Simulation summary

Formula  Space group  Case  Method  Remark  Result
bixbyite In2O3  Ia-3, #206  Pt_In defect, ground-state structure at each charge state q  HSE06 hybrid DFT  not checked against measurements  lowest of the three principal elastic dipole components, charge +1, Fermi level pinned to the VBM (positive = lattice dilation) -6.3 eV; elastic dipole tensor, middle principal component, q = +1, EF at VBM, positive if the defect expands the lattice -6.3 eV; elastic dipole tensor, max. principal value (q = +1, EF at VBM, > 0 for expansion) -5.7 eV
methylated a-SiO2 (SiOCH model) with 2.8 Si-CH3 and 1.4 OH per nm²  -  reaction OH* + Hhfac → hfac* + H2O (Hhfac = hexafluoroacetylacetone (enol)), in-plane cell area 1.45 nm², pressure of the gas 10 Pa  transition-state theory on optB88-vdW//r2SCAN+rVV10  r2SCAN+rVV10 missed its lab check on sticking probabilities; one patch of a glass that a learned potential made; the slab may have a lower form  lg(r_net / s⁻¹) per site, competing pathways excluded, T = 150 °C -4.5; lg(r_net / s⁻¹) per site, competing pathways excluded, T = 250 °C -3.9; lg(r_net / s⁻¹) per site, competing pathways excluded, T = 350 °C -3.5; lg(r_net / s⁻¹) per site, competing pathways excluded, T = 450 °C -3.2
W (110), bare  -  reaction Hf(NMe2)4 → C8H23HfN4* + H* (by C-H scission; Hf(NMe2)4 = tetrakis(dimethylamido)hafnium) at a full inhibitor layer of ethanethiol (bound by EtSH → C2H5S* + ½ H2; 6.1 per nm²), less one molecule per cell,, in-plane cell area 1.48 nm², pressure of the gas 10 Pa  transition-state theory on r2SCAN+rVV10  not checked against measurements; assumes that the H is carried off; the inhibitors move aside, over an unknown barrier; with estimated vibrations  lg(r_net / s⁻¹) per site, competing pathways excluded, T = 150 °C -8.9; lg(r_net / s⁻¹) per site, competing pathways excluded, T = 250 °C -8.5; lg(r_net / s⁻¹) per site, competing pathways excluded, T = 350 °C -8.2
amorphous Al2O3 with 7.2 OH per nm²  -  reaction [C2H5O]* + Mo(cht)(CO)3 → [C2H5O]Mo(cht)(CO)2* + CO (Mo(cht)(CO)3 = tricarbonyl(cycloheptatriene)molybdenum) at a full inhibitor layer of ethanol (bound by EtOH + OH* → C2H5O* + H2O; 5.4 per nm²), less one molecule per cell,, 1.11 nm² cell  ωB97M-V//r2SCAN+rVV10  not checked against measurements; one patch of a glass that a learned potential made; the slab has a lower form  reaction energy from the separated reactants to the adsorbed products -0.12 eV; ΔE, separated reactants → separated products -0.10 eV
(OH + H)/Ge(100)-(2×1) with one pair on every dimer and all pairs oriented alike along the row  -  band of the antisymmetric deformation of CH3 bonded to Si (6 modes per cell) at the reacting site after the step O-H* + SiMe3(NMe2) → O-SiMe3* + HNMe2, computational cell 1.3 nm² in area  r2SCAN+rVV10  the product may have lower forms  min. harmonic freq. in the band 1418 1/cm; position of the band's highest-lying mode in the harmonic approximation 1450 1/cm
decomposition of surface-bound CH3OH to surface-bound CH3 and OH on silicon-terminated Mo3Si(110)  -  -  rev-vdW-DF2  -  r(C···O) of the scissile bond in the transition structure 2.08 Å; transition-state imaginary-mode wavenumber with immobile slab atoms, sign dropped 441 1/cm; net adsorbate charge at the transition state from Bader analysis -0.48 e; ΔE_ZPE‡ for the forward reaction -0.13 eV
Au  Fm-3m  in shear on (001) along [100], other stresses relaxed  r2SCAN meta-GGA  -  shear modulus G at small strain 23.7 GPa
AlF2* → AlF* + F* on Mo(110)  -  -  rev-vdW-DF2  this method missed its lab check  forward barrier Ea,fwd, referenced to the adsorbed reactant 0.50 eV
Au_5 supported on CH3-passivated Si(111), every top-layer Si atom capped by a single CH3  -  adsorption only, no surface reaction  r2SCAN+rVV10  this method missed its lab check; a larger cell may hold a lower, longer shape; the program warned about an electronic state  energy of the heaped or upright form less the flat-lying form 0.15 eV
RhSi  P2_13, #198  isolated [100] nanowire with a diameter of 0.46 nm, made, 6 atoms per unit cell, composition Rh3Si3, T = 300 K, transport along the wire axis  RPBE on rescaled r2SCAN geometries  not checked against measurements; partly reconstructed from the ideal cut  ballistic conductance for a Fermi level shift of -0.2 eV 2.80 G₀; ballistic conductance for a Fermi level shift of -0.1 eV 2.98 G₀; ballistic conductance for a Fermi level shift of +0.1 eV 3.03 G₀; ballistic conductance for a Fermi level shift of +0.2 eV 3.86 G₀
gas-phase reaction SiH3OCH(CH2N(CH3)2)(CH3) → CH3N(CH2)CH3 + SiH3OCHCH3  -  -  a collision-limit estimate on CCSD(T)//PBE0-D3(BJ) with Lindemann falloff  not checked against measurements  log10 of the upper-bound rate coefficient in s⁻¹ (300 °C, 100 Pa N2 buffer gas) -9.0
V3B4  Immm, #71  J ∥ [010] on (100), single crystal, Fuchs-Sondheimer-type diffuse surfaces with p = 0  r2SCAN + a Boltzmann size-effect model  not checked against measurements; its bulk resistivity comes from a calculation that missed its lab check  295 K resistivity of a square nanowire, 5 nm × 5 nm cross-section 32.3 μΩ cm; 295 K resistivity of a square nanowire, 10 nm × 10 nm cross-section 21.7 μΩ cm; 295 K resistivity of a square nanowire, 20 nm × 20 nm cross-section 16.2 μΩ cm
Ag5Sr  P6/mmm, #191  -  r2SCAN with spin–orbit coupling + Boltzmann transport  the same calculation in r2SCAN missed its lab check  phonon-limited electrical resistivity along a at 295 K 10.4 μΩ cm; electrical resistivity due to phonon scattering at 295 K, current along c 4.73 μΩ cm; phonon-limited electrical resistivity at 295 K, averaged over directions 7.45 μΩ cm
gaseous TiCp(OMe)2  -  name: (cyclopentadienyl)dimethoxotitanium  ωB97M-V without VV10//ωB97X-D3(BJ)  -  μ_tot 1.05 D
chlorine substituting for oxygen in amorphous indium gallium zinc oxide (In:Ga:Zn = 2:1:1)  -  EF = EC, with ½Cl2 and ½O2 as reference states  HSE06 (relaxed in HSE06)  a learned potential made the glass; not checked against measurements; some of its traps are shallow in r2SCAN, and may ionise in a larger cell  root-mean-square deviation of the formation energy from its site average, charge -1 0.60 eV
MoOBr2 on a tetragonal MoSi2(110) surface terminated by both Mo and Si atoms  -  -  detailed balance with unit sticking on rev-vdW-DF2  this method missed its lab check on binding energies  log10 of the rate constant for desorption in s⁻¹ at 200 °C -31.4; log10 of the rate constant for desorption in s⁻¹ at 300 °C -22.5; log10 of the rate constant for desorption in s⁻¹ at 400 °C -16.3